Calculated properties

With RPBE//rev-vdW-DF2, we obtain for the reaction Ru(cymene)(tmm)* → Ru(CH2C(CH)CH2)(cymene)* + H* on Ru(0001) precovered with 10.1 H per nm² (1.59 nm² cell, cymene: p-cymene, tmm: trimethylenemethane) (remark: the search may have missed a lower arrangement of the layer; the clean surface's value is doubtful; the top lies below the separated reactants or products) an energy of the transition state less that on the clean surface, both relative to the gas of 0.15 eV.

With rev-vdW-DF2, we obtain for Mo(C6H6)2* → Mo(C6H6)* + C6H6* on Mo(110) precovered with 11.4 H atoms/nm² (in-plane cell area 1.75 nm²) (remark: this method missed its lab check on clean surfaces' barriers; the clean surface's value is doubtful; DFT didn't follow the whole path; it binds differently on the clean surface) an energy of the transition state less that on the clean surface, both relative to the gas of 1.41 eV.

Calculations on the reaction Rh(CH2CHCH2)3* → Rh(CH2CHCH2)2(CH2CHCH)* + H* on Rh(111) precovered with 5.7 NH per nm² (1.57 nm² cell) with optB88-vdW//rev-vdW-DF2 (remark: the same calculation in rev-vdW-DF2 missed its lab check on clean surfaces' barriers; the barrier may be too low, as DFT didn't follow the whole path; DFT didn't follow the whole path; it binds differently on the clean surface) yield an energy of the transition state less that on the clean surface, both relative to the gas of 0.76 eV.

Calculations on the reaction Si3H8* → SiH3SiH2SiH2* + H* on Si-terminated tetragonal MoSi2(112) precovered with 12.1 O per nm² (1.24 nm² cell) with RPBE//rev-vdW-DF2 (remark: the layer has a lower arrangement that the search missed; the surface itself rearranges; may include a further rebuilding of the surface; the saddle is mainly another motion than the bond's breaking; it binds differently on the clean surface) yield an energy of the transition state less that on the clean surface, both relative to the gas of 0.43 eV.

With r²SCAN+rVV10//rev-vdW-DF2, we obtain for the reaction Ir(acac)3* → Ir(CH3C(O)CC(CH3)O)(acac)2* + H* on Ir(111) precovered with 1.9 acac per nm² (1.61 nm² cell, acac: acetylacetonate) (remark: the same calculation in rev-vdW-DF2 missed its lab check on clean surfaces' barriers; the barrier may be too high, as the path starts above the reactants' lowest state; it binds differently on the clean surface) an energy of the transition state less that on the clean surface, both relative to the gas of 1.61 eV.